First-principles data

## vacuum-separated HfO2 (100) slab containing 6 cation layers and constructed from the monoclinic structure (space group P21/c), with 1 × (3 O replaced by 2 N) on each face per 27 Å² cell
one-shot HSE06 on r2SCAN+rVV10 orbitals and geometries results
remark: this method missed its lab check; the k-mesh can miss a band edge
depth of the bulk valence band maximum below the higher of the two surface vacuum levels: 6.82 eV
E_vac − E_VBM(bulk) on the side with the lower vacuum level: 6.71 eV

## vacuum-separated Hf0.5Zr0.5O2 (110) slab containing 3 cation layers and constructed from the monoclinic structure (space group P21/c), Hf and Zr in alternate planes, bare
HSE06 on r2SCAN+rVV10 geometries results
remark: not checked against measurements; it may have no barrier to the lower form; only metastable; the k-mesh can miss a band edge
ionization energy (IE) on the side with the higher vacuum energy: 6.08 eV
IP (surface with the lower vacuum level): 6.03 eV
electron affinity referenced to the higher of the slab's two vacuum levels: 1.68 eV
EEA on the low-vacuum-level side of the slab: 1.62 eV
calculated band-gap energy (counting any surface states): 4.40 eV

## unsupported (110) nanosheet comprising 8 cationic layers of orthorhombic Pca21-ZrO2, polar axis c, at -3% biaxial strain, bare
HSE06 on r2SCAN+rVV10 geometries results
remark: not checked against measurements; it may have no barrier to the lower form; only metastable; the k-mesh can miss a band edge
ionization energy (IE) on the side with the higher vacuum energy: 6.60 eV
IP (surface with the lower vacuum level): 5.70 eV
electron affinity referenced to the higher of the slab's two vacuum levels: 2.20 eV
EEA on the low-vacuum-level side of the slab: 1.29 eV
calculated band-gap energy (counting any surface states): 4.41 eV